Computed values

formula	space group	case	theory	remark	max. power factor/τ (T = 300 K) [×10¹⁰ W/(m K² s)]	max. power factor/τ (T = 600 K) [×10¹⁰ W/(m K² s)]	max. power factor/τ (T = 900 K) [×10¹⁰ W/(m K² s)]
Cd4Te3Se	R3m	holes	r2SCAN+SOC	The undoped crystal's own electrons and holes change the coefficient by 10 μV/K or more up to 10¹⁹ per cm³ at 900 K, and the second set's often at heavier doping and lower temperature too. Those values hang on the gap, and on giving electrons and holes the same relaxation time. r2SCAN usually makes a gap too narrow. HSE06 gives these bands a gap of 0.91 eV	3.3	11	23